Computed values

With hybrid DFT (HSE06), we obtain for a ruthenium substitutional on aluminum in wurtzite AlN (charge -2, spin 3/2, about C3v symmetry, nucleus: Al with 4 N at 1.82 to 1.91 Å, 3.27 Å from the atom with the most spin, mean of 3 alike) (remark: the isotropic part lacks core polarization) an isotropic ²⁷Al HFCC of 2.30 MHz and a ²⁷Al anisotropic hyperfine constant b (A∥ = a + 2b) of 0.42 MHz.